| Formula | Case | Theory | Remark | Adsorption energy (negative if bound) [eV] |
|---|---|---|---|---|
| O2 on 4H-polytype SiC(0001) whose top Si atoms each carry one H | coverage 1.02 per nm², intact | RPBE-D3//r2SCAN+rVV10 | not checked against measurements; at best metastable, as a reacted form is lower in r2SCAN+rVV10 | -0.07 |